compound & case & method & largest O-induced displacement of a host atom (all O atoms in the cell combined) [Å] & energy cost of the host-lattice distortion caused by all O atoms in the cell together [eV] \\
\hline
atomic O at the stepped Ru(10$\bar{1}$5) surface & most favorable site of the most weakly adsorbed atom at a surface coverage of 4.9 O atoms per nm² (5 per supercell), the rest left on the surface & rev-vdW-DF2 & 0.14 & 0.68 \\